formula & space group & system & functional & remark & result \\
\hline
Ti2NbMoC3 & Cm & - & TM & doubtful: it includes the strain energy of another functional's geometry & energy of formation -0.72 eV per atom \\
Fe$_{6}$CoSi$_{7}$ & #123 & - & PET-OMat-S (machine-learned potential) & - & volume 10.5 Å³ per atom \\
OsCuC5N6O & I4mm & - & DFT-r2SCAN & - & volume 21.2 Å³ per atom \\
HfCu4Cd & F-43m & - & MACE-MPA-0 (machine-learned potential) & - & shear modulus (Hill average) 52.91 GPa; Young's modulus (Hill average) 139.1 GPa; elastic constant C11 181.4 GPa; elastic constant C12 96.64 GPa; elastic constant C44 61.40 GPa; Poisson's ratio (Hill average) 0.314 \\
Bi$_{2}$AsS$_{2}$ & #12 & - & DFT-r2SCAN & - & energy of formation -0.28 eV per atom \\
CdHg$_{2}$ZnTe$_{4}$ & #82 & - & DFT-PBEsol & - & calculated band gap 0.00 eV \\
MgBe$_{2}$Zn$_{2}$S$_{5}$ & #160 & -3% biaxial strain in the (10-10) plane & DFT-r2SCAN & - & volume 17.4 Å³ per atom \\
CrAsSiO & Pmmn & spins 90° spiral & DFT-HSE06 & - & net moment 0.00 μB per atom \\
ferrocene (C$_{10}$H$_{10}$Fe) & #14 & - & r2SCAN+D3(BJ) & - & volume 8.8 Å³ per atom \\
In$_{4}$Sb$_{3}$Se & #65 & - & DFT-r2SCAN & - & energy of formation -0.18 eV per atom \\
calcium metaborate (CaB$_{2}$O$_{4}$) & #66 & - & DFT-r2SCAN & - & median energy of the optical transitions 14.13 eV \\
NiMn$_{2}$TiO$_{6}$ & #146 & - & DFT-PBEsol & - & bulk modulus 199 GPa \\
YLu$_{5}$Ru$_{4}$Ni$_{2}$ & #139 & at 1.5 GPa & DFT-HSE06 & - & calculated band gap 0.00 eV \\
BaSr3Ce2O6 & C2 & - & DFT-HSE06 & - & calculated band gap 0.00 eV \\
AgAl$_{3}$ & #194 & - & DFT-r2SCAN & - & reflectance at 589 nm 87.30 %; refractive index at 589 nm 1.243; extinction coefficient at 589 nm 5.840; refractive index at 193 nm 0.460; extinction coefficient at 193 nm 1.665 \\
FePtPdNi & #10 & - & MACE-MPA-0 (machine-learned potential) & - & energy of formation -0.07 eV per atom \\
SbSO & #139 & at 2 GPa & DFT (LDA) & - & volume 16.6 Å³ per atom \\
TiB & Pnma & -2.4% biaxial strain in the (010) plane & DFT-r2SCAN & - & density of states within about 0.2 eV of the Fermi level 0.444 states/eV per atom; energy relative to the unstrained cell 21.57 meV/atom; mean in-plane stress, positive in tension -14.23 GPa \\
In$_{4}$AlAs$_{2}$Sb$_{3}$ & #44 & - & SOGGA & - & elastic Debye temperature 220.1 K \\
Cu2CrI6 & R3 & - & rev-vdW-DF2 & - & density 5.481 g/cm³; mean distance to the nearest neighbour 2.537 Å; lattice constant a 6.984 Å; lattice constant c 20.24 Å; mean distance from the I site to its 2 nearest neighbours 2.622 Å \\
BaZnSn$_{3}$ & #107 & - & SevenNet-l3i5 (machine-learned potential) & without LO-TO splitting & top optical phonon 127 cm⁻¹ \\
Mg2MnWO6 & P21/c & spins alternating (001) planes & SCAN & doubtful: it includes the strain energy of another functional's geometry & energy relative to the ferromagnetic start -6.56 meV per Mn atom \\
MgCu2-type ScNi$_{2}$ & - & - & AM05 & - & density of states within about 0.2 eV of the Fermi level 0.720 states/eV per atom \\
Ga$_{2}$S$_{2}$Te & #109 & +1% uniaxial strain along [100], other dimensions held & DFT-PBEsol & - & calculated smallest direct gap 2.115 eV \\